DFT results

According to r2SCAN, Ti on the Pd site in TaPd₂ [Immm, orthorhombic] (1 in 18) has a lattice parameter along the a axis of 2.831 Å, a unit cell dimension b of 3.897 Å, a unit cell dimension c of 8.496 Å, a ⟨d_NN⟩ (dopant site, 12-fold coordination) of 2.806 Å and a lattice volume change on a per-atom basis of 0.588 %.
According to r2SCAN, Ni₂CuAl₄ [R3̄m, rhombohedral] has a lattice parameter along the a axis of 4.059 Å, a unit cell dimension c of 19.59 Å, a density ρ of 5.147 g/cm3, a mean NN distance of 2.435 Å and a min. internuclear distance of 2.416 Å.
According to r2SCAN, ordered AgGa₀.₅Al₀.₅O₂ [I4̄, tetragonal] has a lattice parameter along the a axis of 5.043 Å and a unit cell dimension c of 8.233 Å.
According to r2SCAN, Ti on the Nb site in Nb₆MoRu [Pm3̄, cubic] (1 in 24) has a lattice parameter along the a axis of 5.169 Å, a ⟨d_NN⟩ (dopant site, 14-fold coordination) of 2.995 Å and a lattice volume change on a per-atom basis of -0.313 %.
According to r2SCAN+D3(BJ), ZrW₂MoS₈ [Cm, monoclinic] has a lattice parameter along the a axis of 6.531 Å, a unit cell dimension b of 24.55 Å and a unit cell dimension c of 3.249 Å.
At the r2SCAN level, Ge on the Sn site in chalcopyrite cadmium tin phosphide [I4̄2d, tetragonal] (1 in 10) shows a lattice parameter along the a axis of 5.913 Å, a unit cell dimension c of 11.53 Å, a ⟨d_NN⟩ (dopant site, 4-fold coordination) of 2.355 Å and a lattice volume change on a per-atom basis of -1.234 %.
According to PBEsol, Mn substituting for Ir (next to 6 Gd and 3 In) in GdIrIn [P31m] (1 in 9) has a lattice parameter along the a axis of 7.443 Å, a unit cell dimension c of 3.957 Å, a ⟨d_NN⟩ (dopant site, 9-fold coordination) of 2.984 Å and a lattice volume change on a per-atom basis of 0.590 %.
At the HSE06 level, CuSn2GaO4 [C2/m] shows a lattice parameter along the a axis of 11.91 Å, a unit cell dimension b of 3.239 Å, a unit cell dimension c of 6.142 Å, a density ρ of 6.275 g/cm3, a mean NN distance of 1.957 Å and a conventional unit-cell parameter β of 103.9 degrees.
At the r2SCAN level, O on the N site in Ca₂BeN₂ [I4/mmm, tetragonal] (1 in 10) shows a lattice parameter along the a axis of 3.555 Å, a unit cell dimension c of 11.48 Å, a mean separation between the doped site and its nearest neighbour (NN) of 1.498 Å and a lattice volume change on a per-atom basis of -0.114 %.
According to r2SCAN, Ca₂AgCu₃Sn₄ [C222, orthorhombic] has a lattice parameter along the a axis of 6.218 Å, a unit cell dimension b of 6.240 Å and a unit cell dimension c of 11.21 Å.
At the r2SCAN level, Cu on the W site in tungsten diphosphide [Cmc2₁, orthorhombic] (1 in 12) shows a lattice parameter along the a axis of 3.166 Å, a unit cell dimension b of 11.25 Å, a unit cell dimension c of 5.001 Å, a ⟨d_NN⟩ (dopant site, 7-fold coordination) of 2.538 Å and a lattice volume change on a per-atom basis of 0.351 %.
According to r2SCAN, Y2TiIrSi2 [P-4m2] has a lattice parameter along the a axis of 3.991 Å, a unit cell dimension c of 7.307 Å, a density ρ of 6.763 g/cm3, a mean NN distance of 2.697 Å and an average distance d_avg from Ti to the 8 nearest atoms of 2.694 Å.
At the r2SCAN level, La₂Zr₃Zn₂ [R3m, rhombohedral] shows a lattice parameter along the a axis of 5.148 Å, a unit cell dimension c of 22.68 Å, a density ρ of 6.529 g/cm3, a mean NN distance of 2.947 Å and a min. internuclear distance of 2.686 Å.
At the r2SCAN level, Al on the Si site (4-fold site) in Ca₂Ir₄ZnSi₃ [P4̄m2, tetragonal] (1 in 9) shows a lattice parameter along the a axis of 4.121 Å, a unit cell dimension c of 10.03 Å, a ⟨d_NN⟩ (dopant site, 4-fold coordination) of 2.574 Å and a lattice volume change on a per-atom basis of 0.518 %.
At the PBEsol level, La on the Sm site in SmTlS₂ [R3̄m, rhombohedral] (1 in 7) shows a lattice parameter along the a axis of 4.106 Å, a unit cell dimension c of 21.58 Å, a ⟨d_NN⟩ (dopant site, 6-fold coordination) of 2.851 Å and a lattice volume change on a per-atom basis of 1.189 %.
At the PBEsol level, AlGa₅P₄As₂ [Cm, monoclinic] shows a lattice parameter along the a axis of 6.746 Å, a unit cell dimension b of 3.909 Å, a unit cell dimension c of 19.10 Å, a density ρ of 4.282 g/cm3, a mean NN distance of 2.371 Å and an average distance d_avg from Al to the 4 nearest atoms of 2.376 Å.